Computed values

- bare Pt(111) versus amorphous SiO2 with 4.1 OH per nm², initial uptake of dichlorobis(cyclopentadienyl)hafnium with no inhibitor, precursor at 10 Pa: transition-state theory on optB88-vdW//r2SCAN+rVV10 (no better than guessing on published processes) (remark: r2SCAN+rVV10 missed its lab check on sticking probabilities; first steps on ideal surfaces, not a film's selectivity; one patch of a glass that a learned potential made; the limits are for a further step that takes 1 s or no time; the reference surface relaxed to a lower form; the slab has a lower form; this approach missed its lab check on selectivity; uptake on Pt(111) may be too high; uptake on SiO2 may be too low) lower bound on log10(r_uptake on Pt(111) / r_uptake on SiO2) at 150 °C 0.0, maximum log10 ratio of uptake rates, Pt(111) over SiO2, at 150 °C (upper bound) 1.1